Calculated properties

## MgO (magnesium oxide) (space group Fm-3m), vanadium incorporated on the magnesium sublattice, charge +3, atom: Mg with 6 O at 2.04 to 2.16 Å, 3.0 Å from the defect
r²SCAN results
ground-state q_Bader(Mg): 1.67 e
Bader charge difference Δq of Mg (defective minus pristine crystal): 0.00 e